Simulation summary

We ran DFT-HSE06 on a defect pair of substitutional N on the O site and an interstitial Cu atom in quartz (silica) (P3_221, trigonal) (charge -1, spin 1/2, about C1 symmetry, nucleus: O with 2 Si at 1.60 to 1.71 Å, 2.74 Å from the atom with the most spin) (remark: this charge is never the stable one) and found that its ¹⁷O A-tensor eigenvalue of smallest magnitude is -74.4 MHz, its ¹⁷O HFC principal value Aii (second largest in magnitude) is -75.6 MHz, its ¹⁷O HFC principal value Aii (greatest in magnitude) is -140 MHz and its core contribution to the ¹⁷O Fermi contact term is 16.8 MHz.
When the reaction RuCp2 → C10H9Ru* + H* (by C-H scission; RuCp2 = bis(cyclopentadienyl)ruthenium) at a full inhibitor layer of trimethoxy(propyl)silane (bound by Si(nPr)(OMe)3 → SiC6H15O3* + ½ H2; 1.9 per nm²), less one molecule per cell, on clean (0001) facet of Ru (1.57 nm² cell, gas at 10 Pa) is calculated with transition-state theory on r2SCAN+rVV10 (remark: not checked against measurements; from a constrained structure, not a true saddle; the top may be a constrained point on the way into the layer; with estimated vibrations), the log10 of the site-normalised net rate (s⁻¹) at 150 °C, parallel reactions not considered is 4.1, the log10 of the site-normalised net rate (s⁻¹) at 250 °C, parallel reactions not considered is 3.6 and the log10 of the site-normalised net rate (s⁻¹) at 350 °C, parallel reactions not considered is 3.1.
When a Ga atom (bonded to 4 O at 1.84 to 1.86 Å) in low-density amorphous structure of InGaZnO4 at 4.75 grams per cubic centimetre (defect-free, quenched sample 1) is calculated with HSE06 on r2SCAN geometries (remark: such values missed their lab check; a learned potential made the glass), the C_Q(⁷¹Ga) is 17.6 MHz.
We ran rev-vdW-DF2 on the reaction Rh(C2H5)(CO)2* → Rh(CO)2* + C2H5* on Rh(111) and found that its r(Rh···C) of the scissile bond in the transition structure is 2.21 Å, its magnitude of the imaginary vibrational wavenumber at the saddle point, slab kept rigid is 48 cm⁻¹, its net charge on the adsorbate at the saddle point (Bader partitioning) is -0.44 e and its zero-point energy contribution to the forward activation barrier is -0.06 eV.
We ran rev-vdW-DF2 + harmonic transition-state theory on outward diffusion of H at the Sc-terminated ScSi(010) surface (axes c < a < b, 1.7 H atoms/nm², from its most stable site up to 2.15 Å deep to that on the surface, no tunneling) (remark: not checked against measurements) and found that its common logarithm of the first-order rate constant (s⁻¹) at 200 °C is 6.7, its common logarithm of the first-order rate constant (s⁻¹) at 300 °C is 7.8 and its common logarithm of the first-order rate constant (s⁻¹) at 400 °C is 8.6.
We ran optB88-vdW//rev-vdW-DF2 on acac loss from adsorbed MoO2(acac), giving MoO2* + acac*, on Mo(110) (acac: acetylacetonate) (remark: the same calculation in rev-vdW-DF2 missed its lab check; the barrier may be too low, as DFT didn't follow the whole path; an earlier saddle may be higher) and found that its activation energy from the adsorbed reactant is 0.58 eV.
When HF2⁻-induced Si–Si bond breaking in water at a Si(OH)F-Si edge position of the H-passivated Si10 cage mimicking Si(100) (3 further explicit waters, etchant at 1 mol/L, associative path) is calculated with r2SCAN-D4/SMD//B3LYP-D4 (remark: this method missed its lab check), the free energy of the product complex with respect to the isolated reactants at 25 °C is -100.1 kJ mol⁻¹.
When substitutional Ir on the In site in cubic indium(III) oxide (on the 8a site with 6 O neighbours at a mean 2.18 Å) is calculated with DFT-HSE06 (remark: a lower state may be missing; spin-orbit coupling matters here, and is left out; less sure for a partly filled d or f shell; the host's gap may be too narrow), the transition level ε(3+/2+) measured from the VBM is 0.30 eV, the transition level ε(3+/2+) measured down from the CBM is 2.30 eV, the transition level ε(2+/+) measured from the VBM is 1.13 eV, the transition level ε(2+/+) measured down from the CBM is 1.48 eV, the transition level ε(+/0) measured from the VBM is 2.13 eV and the transition level ε(+/0) measured down from the CBM is 0.47 eV.
We ran B2GP-PLYP-D3(BJ)//ωB97X-D3(BJ) on gaseous RuMeF3 (name: trifluoro(methyl)ruthenium) (remark: not checked against measurements; a ground state's spin is unsure) and found that its vertical ionization energy is 10.12 eV, its VEA is 2.11 eV and its adiabatic electron affinity Eea is 3.16 eV.
We ran DFT-PBEsol on the band of the wag of SiH2 bonded to Cl and Ge (one mode per cell) at the reacting site after the step SiH2Cl2(g) → SiH2Cl* + Cl* (at the two atoms of one dimer (bare Si and bare Ge)) on otherwise H-covered Si(001)-2×1 (2.4 nm² cell) (remark: not checked against measurements; the product may have lower forms) and found that its infrared intensity I⊥ (per cell, field perpendicular to the surface plane) is 130 km/mol.
When the gas-phase electron-impact dissociative ionization SiF3Cl + e⁻ → Cl⁺ + SiF3 + 2e⁻ is calculated with CCSD(T)//ωB97X-D3(BJ) (remark: not checked against measurements), the thermodynamic threshold energy at 0 K is 17.95 eV.
When a Pca2_1 Hf0.5Zr0.5O2 (101) slab in vacuum (8 cation layers) (polar axis c, Hf and Zr in alternate planes, 1×2 cell, with 3 × (OH⁻ added on the positive face and H⁺ added on the negative face) per 74 Å² cell) is calculated with r2SCAN+rVV10 (remark: not checked against measurements), the polar displacement at the film centre normalised to bulk, projected on the bulk polarisation direction is 136 %, the abs. IP polar displacement, cations vs. anions, film center is 0.257 Å and the polar displacement Δz (cation minus anion) in the central layers of the slab, toward the positive surface is 0.300 Å.
We ran DFT-r2SCAN on a Ga atom (bonded to 4 O; 3.01 Å from the defect) at interstitial H (charge -1; as H on metal; nearest metals Zn at 1.7 Å, Zn at 1.7 Å, In at 2.5 Å, Ga at 3.0 Å and Zn at 3.2 Å) in amorphous phase of In-Ga-Zn-O with 2:1:1 cation stoichiometry (remark: such values missed their lab check; a learned potential made the glass; usually not the lowest form at this charge) and found that its C_Q(⁷¹Ga) is 24.7 MHz and its EFG asymmetry parameter η is 0.83.
When an O atom (bonded to 2 In and 1 Ga; 3.46 Å from the defect) at an O vacancy (charge 0; the missing O was bonded to 3 In; nearest metals In at 1.9 Å, In at 1.9 Å, In at 2.0 Å, Ga at 3.5 Å and In at 3.8 Å) in amorphous phase of In-Ga-Zn-O with 3:1:1 cation stoichiometry is calculated with DFT-r2SCAN (remark: not checked against measurements; a learned potential made the glass; with the core hole its sign may differ), the initial-state chemical shift of the O 1s binding energy from its mean in the defect-free film is 0.10 eV and the initial-state oxygen 1s core-electron binding energy minus that of the same atom without the defect is 0.03 eV.
We ran rev-vdW-DF2 on the reaction Ir(MeCp)(chd)* → Ir(MeCp)* + chd* on Ir(111) (chd: 1,3-cyclohexadiene) (remark: this method missed its lab check; the path may rise further; only an estimate, as no saddle converged) and found that its activation energy from the adsorbed reactant is 1.40 eV and its ETS − E(gas-phase reactant) is 0.23 eV.
When a free-standing 1.06 nm thick (110) film of IrAl (Pm-3m) (5 atomic layers, with 7.9 H atoms/nm² adsorbed in an ordered layer on the top face, 300 K, current along [1-10]) is calculated with PBEsol on rescaled r2SCAN geometries (remark: not checked against measurements), the ballistic conductance normalised to width is 5.80 G₀/nm, the specific ballistic conductance Gb/A is 0.425 ×10¹⁵ S/m², the ballistic conductance per unit area relative to bulk is 1.32, the σ/σ_bulk (same constant τ) is 1.34 and the ballistic conductance ratio G/G_clean (same crystallographic direction) is 0.776.